First-principles data

DD-PBE0 + transition-state theory with r²SCAN prefactors predicts that V_OH defect (one H inside an O vacancy) in a-In-Ga-Zn-O with In:Ga:Zn = 3:2:1 (mean over sites) (remark: a learned potential made the glass; not checked against measurements; in r2SCAN it would probably ionise first at some sites) has a log10 of the lowest-barrier hop's rate per second (charge +1, from H on metal to a hydroxyl, at 100 °C) of -3.4, a log10 of the lowest-barrier hop's rate per second (charge +1, from H on metal to a hydroxyl, at 250 °C) of 1.3 and a log10 of the lowest-barrier hop's rate per second (charge +1, from H on metal to a hydroxyl, at 400 °C) of 4.0. r²SCAN + transition-state theory predicts that oxygen vacancy, amorphous InGaZnO4, 270 K/ps cooling (mean over sites) (remark: a learned potential made the glass; not checked against measurements) has a log10 of the lowest-barrier hop's rate per second (charge +2, the vacancy moves, at 100 °C) of 3.5, a log10 of the lowest-barrier hop's rate per second (charge +2, the vacancy moves, at 250 °C) of 6.2 and a log10 of the lowest-barrier hop's rate per second (charge +2, the vacancy moves, at 400 °C) of 7.6. DD-PBE0 + transition-state theory with r²SCAN prefactors predicts that an O vacancy in amorphous In-Ga-Zn oxide (In:Ga:Zn = 1:4:1) (mean over sites) (remark: a learned potential made the glass; not checked against measurements; in r2SCAN it would probably ionise first at most sites; a larger cell would probably lower r2SCAN's barrier at most sites) has a log10 of the lowest-barrier hop's rate per second (charge 0, the vacancy moves, at 100 °C) of -14.2, a log10 of the lowest-barrier hop's rate per second (charge 0, the vacancy moves, at 250 °C) of -6.1 and a log10 of the lowest-barrier hop's rate per second (charge 0, the vacancy moves, at 400 °C) of -1.6. HSE06 + transition-state theory with r²SCAN prefactors gives H at an interstitial site in amorphous Ga-Zn oxide (Ga:Zn = 1:5 at. ratio) (mean over sites) (remark: a learned potential made the glass; not checked against measurements; a larger cell would probably lower r2SCAN's barrier at most sites) a log10 of the lowest-barrier hop's rate per second (charge -1, from H on metal to a hydroxyl, at 100 °C) of 0.1, a log10 of the lowest-barrier hop's rate per second (charge -1, from H on metal to a hydroxyl, at 250 °C) of 3.8 and a log10 of the lowest-barrier hop's rate per second (charge -1, from H on metal to a hydroxyl, at 400 °C) of 5.9. HISS + transition-state theory with r²SCAN prefactors gives a V_O filled by two H in amorphous In-Ga-Zn-O, In:Ga:Zn = 1:1:4 (mean over sites) (remark: a learned potential made the glass; not checked against measurements; a larger cell would probably lower r2SCAN's barrier at some sites) a log10 of the lowest-barrier hop's rate per second (charge 0, from two H on metals to H2, at 100 °C) of -11.0, a log10 of the lowest-barrier hop's rate per second (charge 0, from two H on metals to H2, at 250 °C) of -4.0 and a log10 of the lowest-barrier hop's rate per second (charge 0, from two H on metals to H2, at 400 °C) of -0.1. HISS + transition-state theory with r²SCAN prefactors predicts that a molecule of H2 occupying an interstice in an amorphous oxide of In and Zn in the atomic ratio 5:1 (mean over sites beside voids) (remark: a learned potential made the glass; not checked against measurements) has a log10 of the lowest-barrier hop's rate per second (charge 0, H2 moves to another place, at 100 °C) of 0.1, a log10 of the lowest-barrier hop's rate per second (charge 0, H2 moves to another place, at 250 °C) of 3.6 and a log10 of the lowest-barrier hop's rate per second (charge 0, H2 moves to another place, at 400 °C) of 5.5.